Computed values

HISS run on interstitial-type H defect near the boundary of non-crystalline Al2O3 on non-crystalline Si3N4, 0.5 Å into the amorphous Al2O3 from interface 2, bonded to 1 O at charge +1, bonded to 2 Al at charge -1, Fermi level at the VBM of amorphous Si3N4, against H2 molecules (remark: one site in one model; the H stays a proton, with its electrons on the stack's own atoms; not checked against measurements) finished: E^f (q = 0) = 1.56 eV
HISS run on As on Si's site near the interface of SiO2 on Si(001) (model 3), 1.6 Å into the amorphous SiO2 from interface 2, at a site bonded to 4 O, Fermi level at the VBM of Si, against grey As and Si (remark: one site in one model; not converged with the cell's size; not checked against measurements) finished: E^f (q = +1) = 5.38 eV